DFT results

TPSS run on Al2Cu in P-3m1, Ag substituting for Cu, 1 in 9 (remark: doubtful: it includes the strain energy of another functional's geometry) finished: substitution energy = 0.26 eV
DFT (PBEsol) run on WMoGe2 in No. 164 finished: density of states within about 0.2 eV of the Fermi level = 0.501 states/eV per atom